Computed values

tetragonal InAl₇ (P4/mmm, #123)
functional: PET-OMAD-S (machine-learned potential)
enthalpy of formation: 0.07 eV per atom

tetragonal Li₃Br₂I (I4/mmm, #139)
functional: DFT-PBEsol
volumetric mass density: 3.872 g/cm^3
mean nearest-neighbour distance: 2.673 angstrom
a: 3.975 angstrom
cell length c: 16.69 angstrom
average of the 6 shortest interatomic distances from the Li site: 2.802 angstrom